AM05 run on rhombohedral platinum palladium germanide (Pt2PdGe4) (space group R-3m, rhombohedral), (11-20) facet, film thickness 4.0 Å finished: work function = 4.4 eV
DFT-PBEsol run on monoclinic Pd-Au-In compound Pd5AuIn6 (space group P2/m, monoclinic), C_i[0] center, 24-atom cell, chemical potentials of the pure elements finished: formation energy = 4.0 eV
DFT (LDA) run on (110)-oriented tetragonal Ti-Mo-Ir compound Ti4MoIr5 surface (space group P4/mmm, tetragonal), film thickness 8.1 Å finished: work function = 4.0 eV
DFT-HSE06 run on (010)-oriented orthorhombic gallium(II) oxide surface (space group Immm, orthorhombic), film thickness 6.0 Å finished: electron affinity = 2.7 eV
r2SCAN+SOC run on V3Ru (space group Cmcm), (001) surface, 8.4 Å film finished: work function = 4.7 eV
DFT-HSE06 run on Sr-Ca-Ag compound Sr2CaAg6, (10-10) surface slab, ~7 Å slab cut parallel to the {11-20} planes of the hexagonal parent structure (remark: doubtful: the k-mesh, or the interpolation on it, may be too coarse) finished: work function = 3.3 eV
r2SCAN+rVV10 run on monoclinic CoCu2O5Si (space group C2/m, monoclinic), Si_Co[0] center, 36-atom supercell finished: net spin moment of the cell = 15 μB, largest spin moment on one atom = 2.645 μB
HSE12s run on Nb2W2S7Te (space group Cm), Bi substituting for Nb (6-fold site), 1 in 8 (remark: doubtful: the cells may differ in a second way, such as a distortion that only some of them made, so their differences needn't come from the stated change) finished: density of states within about 0.4 eV of the Fermi level = 0.248 states/eV per atom
DFT-PBEsol run on palladium cobalt tantalum selenide (PdCo2Ta4Se12), Vac_Se[0] center (site 6 of 6) in a sheet, 38-atom supercell finished: electron affinity = 5.1 eV
HISS run on monoclinic potassium tetraiodoaurate(III) (space group P2_1/c, monoclinic), (001) facet, film thickness 13.5 Å finished: calculated smallest direct gap = 1.629 eV
DFT-HSE06 run on Cu4Cd2Ge2SeSTe6 (space group Cm) finished: density = 5.787 g/cm³, mean distance to the nearest neighbour = 2.484 Å, lattice constant a = 11.72 Å, lattice constant b = 8.605 Å, lattice constant c = 8.545 Å, β of the conventional cell = 90.99 °
DFT-r2SCAN run on trigonal barium strontium iron oxide (Ba3SrFe2O9) (space group P-3m1, trigonal), Vac_O[0] center (6-fold site), 45-atom supercell (remark: not the ground state) finished: mean outward shift of the defect site's first shell of neighbours = 0.087 Å, largest shift of a host atom = 0.346 Å
DFT-PBEsol run on tetragonal Ru-Rh-Al compound RuRh2Al3 (space group P4/mmm, tetragonal), Pb_Al center (8-fold site), sublattice concentration 1/12 finished: substitution energy = 3.4 eV
LAK run on cubic barium antimonide (Ba4Sb3) (space group I-43d, cubic), Sr_Ba center, sublattice concentration 1/16 finished: density of states within about 0.4 eV of the Fermi level = 0.949 states/eV per atom
N12 run on triclinic Al2SeTe3Zn (space group P1, triclinic), Se_Al[0] center (site 1 of 2), 35-atom cell, chemical potentials of the pure elements (remark: doubtful: it includes the strain energy of another functional's geometry) finished: formation energy = 2.5 eV
DFT (LDA) run on orthorhombic GeI3Tl (space group Pnma, orthorhombic), Vac_Tl[0] center, 40-atom cell, chemical potentials of the pure elements (remark: doubtful: it includes the strain energy of another functional's geometry) finished: formation energy = 1.7 eV